Calculated properties

Compound & Symmetry & Case & Theory & Remark & Result \\
\hline
TiCoCu2 & P4mm & +1.5% biaxial strain in the (001) plane & LDA & doubtful: it includes the strain energy of another functional's geometry & energy relative to the unstrained cell 12.13 meV/atom \\
chalcopyrite CuInSe$_{2}$ & - & +0.75% [100]/[001] shear strain & LDA & - & energy relative to the unstrained cell 0.125 meV/atom; shear stress 0.220 GPa \\
GeSi3 & P2/m & +0.8% biaxial strain in the (001) plane & r2SCAN & - & energy relative to the unstrained cell 1.686 meV/atom; mean in-plane stress, positive in tension 1.685 GPa \\
AuIrMo$_{6}$ & Pm$\bar{3}$ & +1% isotropic strain within the (110) plane & PET-OMAD-S (machine-learned potential) & - & energy relative to the unstrained cell 3.311 meV/atom; mean in-plane stress, positive in tension 3.471 GPa \\
Co$_{6}$Ta$_{7}$ & R$\bar{3}$m & +1.5% [0001]/[11$\bar{2}$0] shear strain & SevenNet-0 (machine-learned potential) & - & energy relative to the unstrained cell 0.200 meV/atom; shear stress 0.299 GPa \\
PtSn4 & Ccce & +1.5% uniaxial strain along [001] & r2SCAN & doubtful: the k-mesh, or the interpolation on it, may be too coarse & energy relative to the unstrained cell 1.863 meV/atom; uniaxial stress, positive in tension 1.705 GPa \\
YIn2Cu3O6 & C2/m & +2.4% uniaxial strain along [001] & PBEsol & - & energy relative to the unstrained cell 2.840 meV/atom; uniaxial stress, positive in tension 2.929 GPa \\
wurtzite AsIn & - & +3% biaxial strain in (0001), no Poisson relaxation & LDA & - & energy relative to the unstrained cell 20.00 meV/atom; mean in-plane stress, positive in tension 3.725 GPa \\
CO$_{4}$Si & P2$_{1}$ & +2.4% isotropic strain within the (010) plane & r2SCAN & - & energy relative to the unstrained cell 5.792 meV/atom; mean in-plane stress, positive in tension 4.096 GPa \\
Ga$_{7}$InSSe$_{7}$ & P3m1 & +1.5% [1$\bar{1}$00]/[0001] shear strain & PET-OMAD-S+D3(BJ) (machine-learned potential) & - & energy relative to the unstrained cell 0.191 meV/atom; shear stress 0.180 GPa \\
CsKBr2 & P-3m1 & -0.75% biaxial strain in the (0001) plane & PET-OMat-S (machine-learned potential) & - & energy relative to the unstrained cell 0.335 meV/atom; mean in-plane stress, positive in tension -0.164 GPa \\
BaO$_{6}$SrZr$_{2}$ & Pmm2 & +1.2% [001] uniaxial strain & LDA & - & energy relative to the unstrained cell 1.271 meV/atom; uniaxial stress, positive in tension 2.501 GPa \\
CoFe$_{6}$Pt & P4/mmm & +1% isotropic strain within the (001) plane & EAM (force field) & - & energy relative to the unstrained cell 1.564 meV/atom; mean in-plane stress, positive in tension 2.185 GPa \\
HfO$_{8}$Zr$_{3}$ & Amm2 & +1.5% [100] uniaxial strain & PBEsol & - & energy relative to the unstrained cell 1.755 meV/atom; uniaxial stress, positive in tension 3.532 GPa \\
CGe$_{3}$Si$_{4}$ & Pm & +3.6% [001] uniaxial strain & GFN1-xTB (tight binding) & - & energy relative to the unstrained cell 11.95 meV/atom; uniaxial stress, positive in tension 5.188 GPa \\
MgV2O4 & I41/amd & +1% biaxial strain in the (001) plane & CHGNet 0.3.0 (machine-learned potential) & - & energy relative to the unstrained cell 0.250 meV/atom; mean in-plane stress, positive in tension 0.299 GPa \\
CaO$_{6}$SrTi$_{2}$ & I$\bar{4}$2m & -0.8% isotropic strain within the (001) plane & rigid-ion Morse (force field) & - & energy relative to the unstrained cell 1.215 meV/atom; mean in-plane stress, positive in tension -2.089 GPa \\
Ga$_{4}$S$_{3}$Se & - & sheet, in-plane uniaxial ε = +1.6%, ⊥ shortest lattice translation, other dimensions kept constant & PBEsol & - & energy relative to the unstrained cell 1.542 meV/atom; uniaxial stress, positive in tension 1.244 N/m \\
CoCu2Al & Immm & +1.5% biaxial strain in the (001) plane & PET-OMat-S (machine-learned potential) & - & energy relative to the unstrained cell 5.165 meV/atom; mean in-plane stress, positive in tension 4.426 GPa \\
Pb$_{2}$Pd$_{3}$S$_{2}$ & R$\bar{3}$m & +2% [11$\bar{2}$0] uniaxial strain & PBEsol & - & energy relative to the unstrained cell 1.069 meV/atom; uniaxial stress, positive in tension 0.910 GPa \\
body-centered cubic Ta & - & +1.6% [110] uniaxial strain & EAM (force field) & - & energy relative to the unstrained cell 2.881 meV/atom; uniaxial stress, positive in tension 3.281 GPa \\
B$_{2}$NP & P3m1 & +0.5% [1$\bar{1}$00] uniaxial strain & LDA & - & energy relative to the unstrained cell 0.312 meV/atom; uniaxial stress, positive in tension 2.288 GPa \\
Li2PdIn & F-43m & +1% uniaxial strain along [111] & PBEsol & doubtful: it includes the strain energy of another functional's geometry & energy relative to the unstrained cell 1.915 meV/atom \\
MoReS2Te2 & Imm2 & -1.2% biaxial strain in the (001) plane & PET-OMAD-S (machine-learned potential) & - & energy relative to the unstrained cell 1.986 meV/atom; mean in-plane stress, positive in tension -1.286 GPa \\
AsGaInSb & Pmm2 & +3% biaxial strain in (001), no Poisson relaxation & PBEsol & - & energy relative to the unstrained cell 17.05 meV/atom; mean in-plane stress, positive in tension 3.066 GPa \\
O3-NaO$_{2}$Sc & - & -2.4% [0001] uniaxial strain & PET-MAD-S 1.6+D3(BJ) (machine-learned potential) & - & energy relative to the unstrained cell 3.419 meV/atom; uniaxial stress, positive in tension -4.051 GPa \\
Ge$_{5}$Si$_{3}$ & R3m & +1.5% isotropic strain within the (0001) plane & Tersoff (force field) & - & energy relative to the unstrained cell 5.803 meV/atom; mean in-plane stress, positive in tension 2.804 GPa \\
Sc2In3GaN6 & P4mm & +2.4% uniaxial strain along [001], other dimensions held & PBE & - & energy relative to the unstrained cell 4.625 meV/atom; uniaxial stress, positive in tension 5.019 GPa \\
AsIn$_{3}$NP & Imm2 & +6.75% [010]/[001] shear strain & SCAN & - & energy relative to the unstrained cell 13.90 meV/atom; shear stress 2.902 GPa \\
CoCuGe$_{2}$ & Pmn2$_{1}$ & +1% isotropic strain within the (100) plane & SevenNet-0 (machine-learned potential) & - & energy relative to the unstrained cell 0.413 meV/atom; mean in-plane stress, positive in tension 0.486 GPa \\
NiO & R$\bar{3}$m & +1.5% isotropic strain within the (0001) plane & PET-OMat-S (machine-learned potential) & - & energy relative to the unstrained cell 3.906 meV/atom; mean in-plane stress, positive in tension 4.541 GPa \\
InN$_{3}$Sc$_{2}$ & Immm & +2.4% isotropic strain within the (001) plane & RPBE & - & energy relative to the unstrained cell 16.20 meV/atom; mean in-plane stress, positive in tension 8.457 GPa \\